r2SCAN run on orthorhombic Nb3Mo2O12 (Pbcn) finished: ρ_calc = 3.65 g/cm³, decomposition energy (negative if stable) = 154 meV/atom, crystal binding energy relative to isolated atoms = 6.25 eV/atom, total density of states (TDOS) at EF = 0.27 per eV per atom
r2SCAN run on Mg2ZrIn3 (P4/mmm) finished: ρ_calc = 6.02 g/cm³, decomposition energy (negative if stable) = 93 meV/atom, crystal binding energy relative to isolated atoms = 2.92 eV/atom, total density of states (TDOS) at EF = 0.59 per eV per atom
r2SCAN run on cubic Nd3Te4 (I-43d) finished: ρ_calc = 7.17 g/cm³, decomposition energy (negative if stable) = 60 meV/atom, total density of states (TDOS) at EF = 0.69 per eV per atom [experiment: density = 7.41 g/cm³ (cubic, theoretical density)]
r2SCAN run on CrB-type vanadium monoboride finished: ρ_calc = 5.72 g/cm³, decomposition energy (negative if stable) = -56 meV/atom, crystal binding energy relative to isolated atoms = 6.35 eV/atom, total density of states (TDOS) at EF = 0.28 per eV per atom [experiment: density = 5.6 g/cm³ (orthorhombic, theoretical density)]
r2SCAN+rVV10 run on orthorhombic Nd2InTe (Cmcm) finished: ρ_calc = 7.06 g/cm³, decomposition energy (negative if stable) = -11 meV/atom, total density of states (TDOS) at EF = 0.51 per eV per atom
PBEsol run on hexagonal Hf4GaAlC2 (P-6m2) finished: ρ_calc = 10.76 g/cm³, decomposition energy (negative if stable) = 11 meV/atom, total density of states (TDOS) at EF = 0.28 per eV per atom
r2SCAN run on tetragonal SnGeS4 (I-4) finished: ρ_calc = 3.33 g/cm³, decomposition energy (negative if stable) = 40 meV/atom, crystal binding energy relative to isolated atoms = 3.57 eV/atom
r2SCAN run on orthorhombic La3Ag4Al4 (Immm) finished: ρ_calc = 6.11 g/cm³, decomposition energy (negative if stable) = 55 meV/atom, crystal binding energy relative to isolated atoms = 3.79 eV/atom, total density of states (TDOS) at EF = 0.75 per eV per atom
r2SCAN run on Pr2NiIr3 (R-3m) finished: ρ_calc = 13.96 g/cm³, decomposition energy (negative if stable) = -7 meV/atom, total density of states (TDOS) at EF = 0.64 per eV per atom
r2SCAN run on MnFe4Ge (Cmmm) finished: ρ_calc = 7.91 g/cm³, decomposition energy (negative if stable) = 94 meV/atom, crystal binding energy relative to isolated atoms = 4.29 eV/atom, total density of states (TDOS) at EF = 0.71 per eV per atom
r2SCAN+rVV10 run on Cs2LiSbBr6 (Fm-3m) finished: ρ_calc = 4.37 g/cm³, decomposition energy (negative if stable) = 8 meV/atom, crystal binding energy relative to isolated atoms = 2.96 eV/atom
r2SCAN+rVV10 run on trigonal lutetium oxysulphide (P-3m1) finished: ρ_calc = 9.04 g/cm³, decomposition energy (negative if stable) = -105 meV/atom, crystal binding energy relative to isolated atoms = 7.11 eV/atom [experiment: density = 8.9 g/cm³]